DFT results

monoclinic HfO2 in P21/c, C on O's site next to S on O's site, charge +1, spin 1/2, on the O site with 3 Hf at a mean 2.08 Å and the O site with 3 Hf at a mean 2.08 Å, about C1 symmetry, nucleus: Hf with 6 O at 2.04 to 2.23 Å and 1 C at 2.37 Å, 2.37 Å from the atom with the most spin / HSE06 (remark: the isotropic part lacks core polarization) / smallest-magnitude principal value of the ¹⁷⁷Hf hyperfine tensor 58.1 MHz / ¹⁷⁷Hf A-tensor eigenvalue of intermediate magnitude 58.2 MHz / ¹⁷⁷Hf A-tensor eigenvalue of largest magnitude 80.9 MHz